Simulation summary

With transition-state theory on r²SCAN+rVV10, we obtain for the reaction O-H* + HfCl4 → O-HfCl3* + HCl at a full inhibitor layer of butylphosphonic acid (bound by BuPO3H2 + OH* → PC4H10O3* + H2O; 3.4 per nm²) on amorphous TiO2 with 4.1 OH per 100 Å² of surface (1.46 nm² slab cell, gas phase at 10 Pa) (remark: not checked against measurements; a surface atom is drawn up, over an unknown barrier; from a constrained structure, not a true saddle; one patch of a glass that a learned potential made; with estimated vibrations) a log10 of the pre-exponential factor for the reaction from the adsorbed state in s⁻¹ at 250 °C of 12.7 and a lg(k/s⁻¹) for the reaction starting from the adsorbed state, 250 °C of -18.6. With LAK with a full core hole on r²SCAN geometries, we obtain for an O atom (neighbours Ga at 1.81 Å (which has 5 O), Ga at 1.84 Å (4 O), Ga at 1.88 Å (5 O)) in Ga2O3 (amorphous) (no defects, quench #1, broadening = 1 eV, energy calibrated to expt. ZnO peak) (remark: not checked against measurements; a learned potential made the glass) an O K-edge absorption cross section at the 1st of 2 peaks of 0.93 Mb and an O K-edge XAS intensity at the top of peak 2 of 2 (as a cross section) of 1.41 Mb. Calculations on the aqueous cleavage of the W-O bond of WO2(OH)-OWO2OH (a cluster model of WO3) by NH3 (3 further explicit waters, etchant at 1 mol/L, a path on which the metal first binds the new group) with ωB97M-V/SMD//B3LYP-D4 (remark: this method missed its lab check; the metal has fewer neighbors than in many solids, so may react far more easily than its film; the metal may hold too few waters; ωB97M-V's barriers on metals are below measured ones; forms with a further bridge, which can be much lower, were left out) yield a gas-phase electronic contribution to ΔG‡ at 25 °C of 3.6 kJ/mol, a continuum solvation contribution to the Gibbs energy of activation at 25 °C of 77.6 kJ/mol, a zero-point energy contribution to the Gibbs free energy of activation at 25 °C of -9.8 kJ/mol, a thermal enthalpy contribution to ΔG‡ at 25 °C of 1.0 kJ/mol and a -TΔS term in the Gibbs free energy barrier at 25 °C of -2.8 kJ/mol. With DD-PBE0, we obtain for the O-site N dopant in amorphous InGaZnO (In/Ga/Zn = 1/3/2) (remark: a learned potential made the glass; not checked against measurements, and a related check on crystals missed) a site-to-site standard deviation of the +1/-1 thermodynamic transition level of 0.19 eV and a SD over sites of the (+1/-1) CTL above the VBM of 0.16 eV. With optB88-vdW//r²SCAN+rVV10, we obtain for the reaction CoCp2 → C10H9Co* + H* (by C-H scission; CoCp2 = bis(cyclopentadienyl)cobalt) on bare Co(0001) (0.84 nm² cell) (remark: r2SCAN+rVV10 missed its lab check on barriers; crowded by its periodic images; the adsorbed molecule has a nearly broken bond) an activation barrier from the adsorbed state of 0.37 eV. With transition-state theory on optB88-vdW//r²SCAN+rVV10, we obtain for the reaction [CH3O]* + Ru(EtCp)2 → EtCp* + [CH3O]Ru(EtCp) (Ru(EtCp)2 = bis(ethylcyclopentadienyl)ruthenium) at a full inhibitor layer of trimethoxy(phenyl)silane (bound by SiPh(OMe)3 → SiC8H11O2* + CH3O*; 1.1 per nm²) on TiN(100) (clean surface) (1.78 nm² slab cell, gas phase at 10 Pa) (remark: not checked against measurements; no saddle was found; the products lie above the transition state; with estimated vibrations) a log10 of the reaction probability at 250 °C of -33.0. With vdW-DF2, we obtain for bis(N,N'-diisopropylacetamidinato)nickel adsorbed on bare Cu(111) (coverage 0.67 per nm², intact) (remark: the same calculation in r2SCAN+rVV10 missed its lab check) an adsorption energy, defined as E(adsorbate/surface) − E(surface) − E(free adsorbate) of -1.00 eV. With r2SCAN meta-GGA, we obtain for the recoil ejection of Cl from the surface of H-terminated Si(100)-(2×1) (one H per dimer atom) after addition of 1.7 HCl per nm² (1.18 nm² slab at 0 K, outermost Cl launched along the outward normal, 1 bond to substrate Si) (remark: this method missed its lab check on differences between elements' cohesive energies) a single-point removal energy of neutral Cl with no geometry optimization of 4.10 eV. With rev-vdW-DF2//r²SCAN+rVV10, we obtain for the removal of one surface atom as YCl3(g) on chlorine-modified Y2O3(111) (bixbyite, bare starting surface, 1.5 substitutions/nm², each replacing one O with 2 Cl) (periodic surface cell, 1.94 nm² in area) (remark: not checked against measurements; an upper bound) a ΔE_removal at the most favorable site found, with any ligands drawn from the surface of 7.97 eV. With r²SCAN+rVV10, we obtain for MoOCl4 adsorbed on a full inhibitor layer of ethanol (bound by EtOH + OH* → C2H5O* + H2O; 3.4 per nm²), less one molecule per cell, on amorphous SiO2 with 4.1 OH per nm² (1.45 nm² cell) (remark: one patch of a glass that a learned potential made; the slab has a lower form) a shortest Mo–O distance between the molecule and the surface (Mo in the molecule, O in the surface) of 2.44 Å, a height of the precursor Mo atom above the topmost heavy atom of the undisturbed layer of 1.7 Å and a net molecular charge in the adsorbed state (Bader partitioning) of -0.05 e. Calculations on Ir2P (space group Fm-3m, cubic) (structure optimized with r2SCAN) with LAK (remark: the lattice has imaginary phonons at 295 K in one or more functionals) yield an average Fermi velocity of 12.0 ×10⁵ m/s. Calculations on one impact of a neutral 35 eV Ar atom on clean monoclinic HfO2(-111) surface (incident along the normal, aimed at a point 0.1 Å from the highest atom, which is O, on a line that passes 0.10 Å from O at the top and 1.82 Å from Hf 0.9 Å below the top, slab at 0 K) with r2SCAN meta-GGA (remark: not checked against measurements; one trajectory, not a mean) yield an E_final − E_initial (relaxed slab + outgoing species at rest vs. untouched slab + free projectile) of 1.44 eV. With LC-ωPBE-D3(BJ)/SMD//B3LYP-D4, we obtain for HCl-mediated Ge–O bond cleavage of Ge(OH)3-OH in water (associative route in 1 M pre-associated etchant with 3 extra explicit solvent waters) (remark: this method missed its lab check) a Gibbs energy change ΔG for forming the prereaction complex from the separated reactants at 25 °C of 13.2 kJ/mol, a Gibbs energy of activation Δ‡G for TS1 measured from the isolated reactants (formation of the Ge-Cl bond, 25 °C) of 31.2 kJ/mol, a G_rel of the 1st intermediate (adduct, T = 25 °C, referenced to separated reactants) of 24.1 kJ/mol, a Gibbs free energy change from the separated reactants to the second intermediate, an adduct, at 25 °C of 9.1 kJ/mol, a TS3 free energy vs. free reactants (Ge-O bond rupture, 25 °C) of 24.9 kJ/mol and a ΔG(separated reactants → product complex) at 25 °C of 6.5 kJ/mol. With r2SCAN meta-GGA, we obtain for a Zn atom (bonded to 4 O; 3.80 Å from the defect) at interstitial H (charge +1; as a hydroxyl; nearest metals In at 2.4 Å, Zn at 2.5 Å, In at 2.6 Å, Zn at 2.9 Å and In at 3.2 Å) in amorphous indium zinc oxide with an atomic In:Zn ratio of 5:1 (remark: such values missed their lab check; a learned potential made the glass) a ⁶⁷Zn NMR quadrupolar coupling parameter C_Q of 20.9 MHz and an asymmetry parameter η of the electric field gradient tensor of 0.70. With r2SCAN meta-GGA, we obtain for an O atom (bonded to 1 Ga and 2 Zn at 1.87 to 1.95 Å) in amorphous InGaZnO4 (cooled at 3 K/ps) (defect-free, quenched sample 8) (remark: such values missed their lab check; a learned potential made the glass) a ¹⁷O quadrupolar coupling constant C_Q of -3.75 MHz and an asymmetry parameter η of the electric field gradient tensor of 0.82. With HSE06-D3(BJ)//r²SCAN+rVV10, we obtain for the reaction Zn(CO)* + 2 F* → Zn vacancy + ZnF2(CO)(g) at a top Zn atom (originally bonded to 5 F) on ZnF2(110) (1.65 nm² cell) (remark: not checked against measurements) an energy to desorb the etch product of 3.91 eV. With LAK on r²SCAN geometries, we obtain for indium-doped 4H-SiC (P6_3mc) containing 1.3×10²¹ cm⁻³ of substitutional In_Si (2.78% of that sublattice) (periodically repeated neutral dopants, h site coordinated by 4 C, r2SCAN lattice constants of the pristine host, site symmetry 3m, no SOC) (remark: not checked against measurements; another form is close in energy, and other methods may prefer it; its carriers are neither clearly free nor bound; the valence band edge is ill-defined) an energy shift on doping of the lowest component of the split valence band maximum in the minority-spin channel of -0.205 eV, a minority-spin spectral weight carried by the lowest level arising from the splitting of the valence band maximum (VBM) of 57 %, an energy of the second-lowest minority-spin VBM-derived level relative to the undoped VBM of 0.448 eV and a spectral weight of the 2nd-lowest sublevel of the split VB edge for minority spin of 39 %. Calculations on the solution-phase exchange [WO3(OH)]⁻ + H2O2 ⇄ [WO2(O2)(OH)]⁻ + H2O (solvent: water) (ligand, in any protonation state: peroxide) with ωB97M-V/SMD//B3LYP-D4 with 12 explicit outer waters plus a DLPNO-CCSD(T) correction found without them (remark: not checked against measurements, and ωB97M-V/SMD's mean absolute error on binding constants is 1.8 log units) yield a logarithm of the equilibrium constant (log_10 K) at 25 °C of 3.7. With DFT-LDA, we obtain for monoclinic (P21/c) ZrO2 with Gd on 6.25% of the cation sites and compensating vacancies on 1.56% of the O sites (clamped to the polar phase's (001) plane at +2% biaxial strain, in its own lowest orientation, one quasi-random Zr30Gd2O63 cell) (remark: not checked against measurements; 4f levels left out) a calculated band gap (counting any defect levels) of 3.58 eV. With rev-vdW-DF2, we obtain for the surface reaction CCHCHCCCO_ads → CCHCHCC_ads + CO_ads over Rh(211) (remark: this method missed its lab check) an energy barrier for the surface reaction from the adsorbed initial state of 0.27 eV. With binary-encounter-Bethe (BEB) theory on Hartree-Fock orbitals with an ωB97M-V threshold, we obtain for gaseous PdMe2 (name: dimethylpalladium) (remark: not checked against measurements; Hartree-Fock's electronic state may differ from DFT's) a σ_ion (total, electron impact, 10 eV) of 0.326 Å², a σ_ion (total, electron impact, 12 eV) of 0.765 Å², a σ_ion (total, electron impact, 15 eV) of 2.09 Å², a σ_ion (total, electron impact, 20 eV) of 4.80 Å², a σ_ion (total, electron impact, 30 eV) of 8.43 Å² and a σ_ion (total, electron impact, 50 eV) of 11.4 Å². With B2GP-PLYP-D3(BJ)//ωB97X-D3(BJ), we obtain for the gas-phase dissociation HfCpH3 → HfH3 + Cp (remark: not checked against measurements) a dissociation energy at 0 K of 5.12 eV. With LDA on r²SCAN+rVV10 geometries, we obtain for La in place of Ga at the 180° domain wall on (10-10) in wurtzite GaN (the zigzag inversion boundary IDB*, charge 0, one defect per 99 Å² of wall) (remark: not checked against measurements) a binding energy between defect and domain wall, E_b > 0 for attraction of 0.178 eV and an abs(ΔE) between the two domains of 0.000 eV. With PBEsol + Boltzmann transport with a constant relaxation time, we obtain for B2 YCd (space group Pm-3m) (r2SCAN structure) (remark: the same calculation in r2SCAN missed its lab check on Hall coefficients for a constant mean free path) an ordinary low-field Hall coefficient R_H at 295 K (negative for electrons) of 2.36 ×10⁻¹⁰ m³/C. With r2SCAN meta-GGA, we obtain for an As dangling bond (backed by two Ga and one As) near the interface of Al2O3 on As-terminated GaAs(001) (1.2 Å into the GaAs from interface 2, the lower As-terminated (001) face of GaAs against Al2O3, Fermi level at the VBM of GaAs, against H2 molecules) (remark: one site in one model; not checked against measurements) a formation energy starting from the H-saturated site, charge state q = -1 of -0.08 eV. Calculations on a Hf atom (bonded to 6 O at 1.97 to 2.73 Å; 2.1 Å from the defect's centre; 4.8 Å into the amorphous HfO2 from the interface) at an O vacancy (charge +1; spin moment 1 μB; 5.5 Å into the amorphous HfO2 from the interface) in a stack of amorphous HfO2 on an amorphous SiO2 substrate with PBEsol ΔSCF on HSE06 geometries (remark: atoms' shifts narrowly missed their lab check; one small model of the interface; the frozen core made Hf's shifts 21% too large in test molecules) yield a ΔE_init(Hf 4f) relative to the mean binding energy inside defect-free a-HfO2 of -0.14 eV and a core-hole relaxation contribution to the Hf 4f chemical shift vs. the defect-free a-HfO2 interior average of -0.33 eV. With transition-state theory on RPBE//r²SCAN+rVV10, we obtain for the etch step (*N)3SiF + H2O(g) → (*N)2SiF(OH) + *NH (H2O breaking the Si-N back bond) on amorphous Si3N4 with F and NH surface densities of 4.3 and 4.3 nm⁻², respectively (cleavage of the 1.80 Å bond of the Si initially coordinated by F at 1.58 Å and N at 1.73, 1.77 and 1.80 Å, cell area 1.16 nm²) (remark: r2SCAN+rVV10 missed its lab check on barriers; a higher saddle may lie on the way; its edge-sharing tetrahedra may be unusually reactive; one patch of a glass that a learned potential made; one site of one small amorphous model; the surface is metastable, as it has a lower form) a log10(r/s⁻¹) for barrier crossing per vacant site from the gas at 1 Torr and 25 °C of -12.8, a log10(r/s⁻¹) for barrier crossing per vacant site from the gas at 1 Torr and 250 °C of -6.8, a log10(r/s⁻¹) for barrier crossing per vacant site from the gas at 1 Torr and 600 °C of -3.5 and a log10 k (k in s⁻¹, reaction from the adsorbed state, 25 °C) of -4.6. Calculations on a free-standing (111) film of 5 cation layers cut from polar orthorhombic (Pca21) Hf0.5Zr0.5O2 (polar axis c, Hf and Zr in alternate planes, with 2 × (F⁻ added on the positive face and O replaced by F on the negative face) per 45 Å² cell) with PBEsol on r²SCAN+rVV10 geometries (remark: not checked against measurements) yield an energy of the uncleaved crystal above the bulk monoclinic phase (space group P21/c) of 55.2 meV per cation. With r²SCAN+rVV10, we obtain for wurtzite GaN co-doped with Ca (16.7% of cation sites) and Ti (16.7% of cation sites) (stress-free, one Ga32Ca8Ti8N48 SQS, most favourable unconstrained ferroelectric reversal path identified in a cell of 48 f.u.) a transition-state cell volume normalized per cation site of 25.00 Å³, an axial ratio c/a at the transition state of 1.582 and a calculated band gap (at the transition state) of 1.60 eV. Calculations on Fe on Al's site in α-Al2O3 (space group R-3c) (net spin 2 μB at charge +1 and 3 μB at charge 0, in a metastable form at charge 0) with HISS (remark: a lower electronic state was found; such barriers missed their lab check, and real ones can be far lower) yield a classical barrier to hole trapping by the defect in charge state 0, from configuration-coordinate curves of 0.19 eV and a Marcus barrier for hole capture in charge state 0 of 0.11 eV. Calculations on gaseous RuCpCl(CO)2 (name: dicarbonylchloro(cyclopentadienyl)ruthenium) with binary-encounter-Bethe (BEB) theory on Hartree-Fock orbitals with an ωB97M-V threshold (remark: not checked against measurements; Hartree-Fock's electronic state may differ from DFT's) yield an electron-impact ionisation rate coefficient for Maxwellian electrons at kT = 2 eV of 7e-16 m³/s, an electron-impact ionisation rate coefficient for Maxwellian electrons at kT = 3 eV of 4.9e-15 m³/s, an electron-impact ionisation rate coefficient for Maxwellian electrons at kT = 5 eV of 3e-14 m³/s and an electron-impact ionisation rate coefficient for Maxwellian electrons at kT = 10 eV of 1.5e-13 m³/s. Calculations on the gas-phase dissociation Se(NMe2)2 → Se(NMe2) + NMe2 with PBE0-D3(BJ)//ωB97X-D3(BJ) (remark: not checked against measurements) yield a dissociation energy at 0 K of 1.70 eV.